DFT results

1. trigonal Ga4SeS3 (P3m1, #156): PBE+D3(BJ) hole mass (harmonic mean over directions) 0.349 m_e